crystal & space group & method & remark & enthalpy of formation [eV/atom] \\
\hline
Ge₃SeTe₂ & C2/c, No. 15 & DFT (LDA) & doubtful: it includes the strain energy of another functional's geometry & -0.08 \\
LaY3Sb2Se2 & Pm & DFT-PBEsol & - & -1.56 \\
BiSF & P6₃mc, No. 186 & r2SCAN+D3(BJ)-ATM & - & -1.39 \\
Lu₂AlSn₃O₆ & C2/m, No. 12 & DFT (r2SCAN) & - & -2.45 \\